Calculated properties

Compound	Symmetry	System	Functional	Remark	Calculated bandgap energy [eV]	observed
W2Ge	Ibam, #72	-	DFT-r2SCAN	-	0.00	-
NaCuH2S2	Pccm, #49	+1% biaxial strain in the (010) plane	DFT-PBE	-	1.60	-
ordered Sn0.5Ge0.5O2	Pnc2, #30	-	HSE06@PBE	-	3.10	-
Ba2OS	R-3m, #166	-	HSE06@PBE	-	3.04	-
HfZrTi2W8	P3m1, #156	-	DFT-r2SCAN	-	0.00	-
ZrNi4As2	P4_2/mnm, #136	+2% biaxial strain in the (001) plane, other dimensions held	DFT (LDA)	-	0.00	-
Li2TaNbO6	I4mm, #107	+0.75% biaxial strain in the (001) plane	GW (G0W0 from PBE)	-	3.46	-
CSi3	R3	-	DFT-PBEsol	-	0.49	-
Li2NbBiSe6	R-3, #148	at 1.5 GPa	DFT-PBEsol	-	0.00	-
ordered Ni2Ge0.5Si0.5	Pmc2_1, #26	-0.8% biaxial strain in the (100) plane	DFT-PBEsol	-	0.00	-
cinnabar-type CdTe	P3121	+1.5% biaxial strain in the (0001) plane, other dimensions held	PBE+D3(BJ)	-	0.16	unstrained CdTe (phase not stated): band gap 1.5 eV (unstressed)
ordered W0.5Mo0.5Te2	P-6m2, #187	-	optB88-vdW	-	0.78	-
ZnSn2GeO4	Cm	+2.4% biaxial strain in the (100) plane	DFT-PBE	-	1.31	-
SrSnO3	Pm-3m, #221	on the lattice of SrTiO3	DFT-HSE06	-	4.50	SrSnO3 (Pnma): optical gap 3.88 eV (298 K, direct allowed, undoped sample, UV-visible absorption)
Ba2NiB6O12	R-3, #148	-	DFT-PBEsol	doubtful	1.46	-
HgZrCO	P3m1, #156	-	HSE06@PBE	-	0.95	-